DFT results

Ni3Pt4B2 [C2/m]; r2SCAN meta-GGA; first-neighbor distance r(Ni–B): 1.98 Å; first-neighbor distance r(Pt–B): 2.18 Å
CuLa$_{2}$PdSi$_{2}$ [No. 187]; r2SCAN meta-GGA; first-neighbor distance r(Cu–Si): 2.44 Å; first-neighbor distance r(Pd–Si): 2.44 Å; first-neighbor distance r(La–Pd): 3.24 Å
InPtTe$_{4}$ [No. 12]; r²SCAN+rVV10; first-neighbor distance r(Pt–Te): 2.72 Å; first-neighbor distance r(In–Te): 2.93 Å
CuZn5Ga [C2/c]; r2SCAN meta-GGA; first-neighbor distance r(Cu–Zn): 2.48 Å; NN Zn–Zn separation: 2.53 Å; NN Ga–Ga separation: 2.64 Å
MoTaV$_{14}$ [No. 65]; r2SCAN meta-GGA; NN V–V separation: 2.53 Å; first-neighbor distance r(Ta–V): 2.64 Å; first-neighbor distance r(V–Mo): 2.64 Å
Cl$_{7}$Cs$_{3}$Ge [No. 127]; r²SCAN+rVV10; first-neighbor distance r(Ge–Cl): 2.28 Å; first-neighbor distance r(Cs–Cl): 3.42 Å
BNaO$_{4}$Si [No. 173]; r2SCAN meta-GGA; first-neighbor distance r(B–O): 1.46 Å; first-neighbor distance r(Si–O): 1.62 Å; first-neighbor distance r(Na–O): 2.24 Å
Cs8BeZr6Br20 [Fm-3m]; r²SCAN+rVV10; first-neighbor distance r(Be–Zr): 2.39 Å; first-neighbor distance r(Zr–Br): 2.75 Å; first-neighbor distance r(Cs–Br): 3.28 Å
Cl$_{4}$K$_{2}$NpO$_{2}$ [No. 12]; r²SCAN+rVV10; first-neighbor distance r(Np–O): 1.76 Å; first-neighbor distance r(Np–Cl): 2.65 Å; first-neighbor distance r(K–O): 3.01 Å
CuFeTi$_{2}$ [No. 123]; r2SCAN meta-GGA; first-neighbor distance r(Ti–Fe): 2.59 Å; first-neighbor distance r(Ti–Cu): 2.66 Å
C$_{12}$H$_{18}$Co$_{3}$N$_{4}$O$_{18}$ [No. 2]; r²SCAN+U+rVV10; first-neighbor distance r(H–O): 0.97 Å; first-neighbor distance r(H–C): 1.08 Å; first-neighbor distance r(C–O): 1.24 Å; first-neighbor distance r(N–C): 1.33 Å; first-neighbor distance r(Co–O): 2.06 Å
Cr$_{3}$Pt$_{12}$Ta [No. 123]; r2SCAN meta-GGA; first-neighbor distance r(Cr–Pt): 2.72 Å; NN Pt–Pt separation: 2.75 Å; first-neighbor distance r(Ta–Pt): 2.76 Å
Nb9Pt4Ge [I4/mcm]; r2SCAN meta-GGA; NN Ge–Ge separation: 2.61 Å; NN Nb–Nb separation: 2.61 Å; NN Pt–Pt separation: 2.61 Å
CsIO$_{8}$Se$_{2}$ [No. 12]; r2SCAN meta-GGA; first-neighbor distance r(Se–O): 1.61 Å; first-neighbor distance r(I–O): 2.14 Å; first-neighbor distance r(Cs–O): 3.09 Å
BaScZn$_{2}$ [No. 123]; r2SCAN meta-GGA; NN Zn–Zn separation: 2.74 Å; first-neighbor distance r(Sc–Zn): 2.88 Å; first-neighbor distance r(Ba–Zn): 3.53 Å
Cu$_{2}$Ga$_{2}$Zn$_{7}$ [No. 12]; r2SCAN meta-GGA; NN Zn–Zn separation: 2.43 Å; first-neighbor distance r(Cu–Zn): 2.50 Å; first-neighbor distance r(Cu–Ga): 2.62 Å